r2SCAN solubilities by mass action, with pair-diffusion equations predicts that an annealed (750 °C, 0.19 s) Ge stack of 30 nm with Ga at 3.1×10²⁰ per cm³ atop a substrate with As at 3×10¹⁷ per cm³ has an active dopant at the surface of 30.9 10¹⁹ cm⁻³.
r2SCAN solubility by mass action in a pair-diffusion simulation gives Si wafer with 1×10¹⁸ atoms/cm³ In in the bulk and 1×10²¹ atoms/cm³ P initially in the top 35 nm after a 1250 °C, 0.001 s drive-in an active dopant at the surface of 33.8 10¹⁹ cm⁻³.
VASP (LDA) gives a sample of germanium with an initial P concentration of 5×10¹⁹ cm⁻³ in the top 80 nm and 1×10¹⁶ cm⁻³ background Al, held at 560 °C for 500 seconds an active dopant at the surface of 1.80 10¹⁹ cm⁻³.
r2SCAN solubility by mass action in a pair-diffusion simulation gives 45 nm Si layer doped with 1×10²¹ cm⁻³ P on a substrate doped with 2×10¹⁷ cm⁻³ B after annealing at 1250 °C for 0.001 s with 2 times the interstitial concentration an active dopant at the surface of 33.8 10¹⁹ cm⁻³.
r2SCAN solubilities by mass action, with pair-diffusion equations gives a sample of germanium with an initial P concentration of 2×10¹⁹ cm⁻³ in the top 60 nm and 1×10¹⁶ cm⁻³ background Ga, held at 633 °C for 30 seconds an active dopant at the surface of 1.93 10¹⁹ cm⁻³.
r2SCAN solubilities by mass action, with pair-diffusion equations gives diffused Ge junction (initial layer: 60 nm, Ga 3×10²⁰/cm³, substrate doping: Sb 1×10¹⁶/cm³, anneal: 0.5 s at 700 °C) an active dopant at the surface of 29.9 10¹⁹ cm⁻³.